Simulation summary

WFe₃Al₂ [Cmmm]; DFT-r2SCAN; magnetization M: 0.00 μB per atom
CaZnSi₂O₆ clinopyroxene; DFT-HSE06; enthalpy of formation: -2.74 eV per atom
Sr₃MoO₆ [R3̄], Zn interstitial; the study of a defect (r2SCAN, against HSE06's band edges, with one trapped carrier's self-interaction removed); mid-gap defect formation energy in the most favourable chemical-potential limit: -0.62 eV; energy to form the interstitial from its elemental reservoir at a mid-gap Fermi level: -0.65 eV
rhombohedral BaCeO₃; HSE06+D3; magnetization M: 0.00 μB per atom
Ga2SnTe [I-42d]; DFT-HSE06; calculated energy gap: 0.70 eV
(202̄1)-oriented UPtGa surface [P6̄2m]; DFT-r2SCAN; surface formation energy: 1.38 J/m^2
Y3SiO [Pnma]; DFT-r2SCAN (remark: the magnetic order is undecided); magnetization M: 0.20 μB per atom
defect chalcopyrite CdAl₂Te₄ [I4̄]; TASK; calculated TASK lowest direct band gap minus fundamental band gap: 0.00 eV
Sr₈GaHf₇N₁₆ [C2/m], NSP calculation; r2SCANh; volume per atom: 14.1 Å3/atom
BaCuSeF [P4/nmm]; r2SCAN+rVV10; enthalpy of formation: -2.28 eV per atom
(100)-oriented spinel CuRh₂S₄ surface; DFT-r2SCAN; surface formation energy: 0.86 J/m^2
Sc2Ni5B4 [C2/m], (001) surface, no spin; DFT-r2SCAN (remark: perhaps lowered by a distortion); surface formation energy: 1.78 J/m^2
Fe4CoGe2 [R-3m], (0001) surface; RPBE; adsorption energy of intact NH₃ (RPBE): -0.64 eV
MgFeGaO4 [P4122], neutral O vacancy, O-rich; r2SCAN+U; formation energy: 5.22 eV
Sc₈CoNi₂ [C2/m]; r2SCAN+rVV10; volume per atom: 19.2 Å3/atom
(111)-oriented double perovskite Ba₂NiWO₆ surface, on: anion, u: Ni 5; r2SCAN+U with 5 eV on Ni; ΔE_H* (anion site): -0.43 eV
AuGa26As27 [F-43m]; DFT-r2SCAN; crystallographic density D_x: 5.43 g/cc; energy relative to the most stable decomposition products: 24 meV per atom; atomisation energy per atom: 3.28 eV per atom; electronic DOS g(E_F): 0.18 per eV per atom
(NO2)8Rh(AsF6)7F6 [P-1]; r2SCAN+rVV10 (remark: the magnetic order is undecided); largest site-resolved magnetic moment: 0.99 μB; volume magnetization μ_0M: 0.02 T; magnetic energy difference ΔE = E_other − E_FM (lowest-energy other order): 0.0 meV per magnetic atom
HgCd4S5 [Cmc21]; DFT-r2SCAN; crystallographic density D_x: 5.27 g/cc; energy relative to the most stable decomposition products: 8 meV per atom; atomisation energy per atom: 2.64 eV per atom [observed: HgCd4S5 (phase not stated): density = 5.492 g/cm³ (orthorhombic, X-ray density from lattice parameters)]
(132)-oriented MgCd₄Te₅ surface [I4̄]; r2SCAN+rVV10; surface formation energy: 0.39 J/m^2
Ba3Ga2O6 [I4/mmm]; DD-RSH-CAM; calculated DD-RSH-CAM band gap: 3.74 eV
Pd₁₃Sn₂ [P1̄]; DFT-r2SCAN; bulk modulus B: 177 GPa
LaP₃O₉ [C222₁]; DFT-r2SCAN; crystallographic density D_x: 3.42 g/cc; energy relative to the most stable decomposition products: -10 meV per atom; atomisation energy per atom: 5.78 eV per atom [observed: LaP3O9 (amorphous): density = 3.26 g/cm³ (melt-quenched glass)]
(010)-oriented Zn₁₆Be₁₆Te₃₁S surface [Imm2]; DFT-r2SCAN; surface formation energy: 0.36 J/m^2
Ca₄Os₆O₁₉ [I23]; DFT-r2SCAN; bulk modulus B: 136 GPa
SrNi₂Ge₂ [I4/mmm]; DFT-r2SCAN; volume per atom: 17.8 Å3/atom
LiSr₂Ge₂ [C2/m]; DFT-r2SCAN; G-modulus: 25 GPa; Young's modulus E: 61 GPa
InSbTe₂ [R3̄m]; r2SCAN+rVV10; enthalpy of formation: -0.20 eV per atom
Re2Fe3Al4 [C2/m]; DFT-r2SCAN; calculated energy gap: 0.00 eV
HgCd₄Te₅ [R3m]; the study of doping limits (r2SCAN, against HSE06's band edges); n-type Fermi-level pinning position below the conduction band edge: -0.30 eV; lowest Fermi level attainable by p-type doping, referenced to the VBM: -0.19 eV
Bi₂FeGaO₆ [P1]; DFT-r2SCAN; enthalpy of formation: -1.57 eV per atom
(011̄1)-oriented Ta₂Be₃ surface [P3̄m1]; DFT-r2SCAN; surface formation energy: 2.70 J/m^2